{"formula": "gaseous RhHClI(CO)2", "xc": "ωB97X-D3(BJ)", "net dipole moment [D]": 0.75}
{"formula": "gaseous SiF3(SMe)", "xc": "PBE0-D3(BJ)", "magnitude of the dipole moment [D]": 2.55, "energy of the highest occupied molecular orbital [eV]": -7.85, "computed HOMO–LUMO gap [eV]": 7.22, "zero-point correction [kJ/mol]": 128.8, "standard-state entropy at 298 K [J/(mol K)]": 364, "harmonic wavenumber of the strongest infrared band [cm⁻¹]": 861}
{"formula": "gaseous Hf(C5H5)2(OMe)Cl", "case": "from the crystal with space group Pbca, 8 formula units per primitive cell, hypothetical packing copied from the Ti analogue", "xc": "rev-vdW-DF2", "permanent electric dipole moment (μ) [D]": 3.43, "mean distance between bonded hafnium and chlorine atoms [Å]": 2.422, "mean distance between bonded hafnium and oxygen atoms [Å]": 1.929, "mean distance between bonded hafnium and carbon atoms [Å]": 2.525}
{"formula": "an isolated pair of neutral He and Y atoms", "case": "lowest electronic state found, positive if the Y end is positive", "xc": "scalar-relativistic r²SCAN", "permanent dipole moment (PDM) at R = 3.5 Å [D]": -0.40}
{"formula": "gaseous SeMe", "xc": "PBE0-D3(BJ)", "magnitude of the dipole moment [D]": 1.49, "energy of the highest occupied molecular orbital [eV]": -6.30, "computed HOMO–LUMO gap [eV]": 2.54, "zero-point correction [kJ/mol]": 92.3, "standard-state entropy at 298 K [J/(mol K)]": 254, "harmonic wavenumber of the strongest infrared band [cm⁻¹]": 520}
{"formula": "gaseous Hf(HCOO)F3", "xc": "ωB97X-D3(BJ)", "net dipole moment [D]": 3.17}
{"formula": "helium–oxygen neutral-atom pair in isolation", "case": "lowest electronic state found, positive when O carries the partial positive charge", "xc": "scalar-relativistic r²SCAN", "permanent dipole moment (PDM) at R = 0.25 Å [D]": -1.36, "permanent dipole moment (PDM) at R = 0.3 Å [D]": -1.58, "permanent dipole moment (PDM) at R = 0.35 Å [D]": -1.76, "permanent dipole moment (PDM) at R = 0.4 Å [D]": -1.91, "permanent dipole moment (PDM) at R = 0.45 Å [D]": -2.04, "permanent dipole moment (PDM) at R = 0.5 Å [D]": -2.15}
{"formula": "gaseous BF3(NH3)", "xc": "PBE0-D3(BJ)", "magnitude of the dipole moment [D]": 6.10, "energy of the highest occupied molecular orbital [eV]": -10.26, "computed HOMO–LUMO gap [eV]": 9.30, "zero-point correction [kJ/mol]": 138.2, "standard-state entropy at 298 K [J/(mol K)]": 301, "harmonic wavenumber of the strongest infrared band [cm⁻¹]": 1256}
{"formula": "gaseous In(SiClF2)Cl2", "xc": "ωB97X-D3(BJ)", "net dipole moment [D]": 1.65}
{"formula": "gaseous Hf(OB(OSiH3)2)(CH3)2Cp", "xc": "ωB97X-D3(BJ)", "net dipole moment [D]": 2.47}
{"formula": "gaseous RhMe(CO)3", "case": "name: tricarbonyl(methyl)rhodium", "xc": "ωB97M-V without VV10//ωB97X-D3(BJ)", "net dipole moment [D]": 0.52}
{"formula": "gaseous Hf(MeCp)(NEtMe)3", "xc": "PBE0-D3(BJ)", "magnitude of the dipole moment [D]": 0.43, "energy of the highest occupied molecular orbital [eV]": -5.56, "computed HOMO–LUMO gap [eV]": 5.32, "zero-point correction [kJ/mol]": 1159.8, "standard-state entropy at 298 K [J/(mol K)]": 712, "harmonic wavenumber of the strongest infrared band [cm⁻¹]": 2966}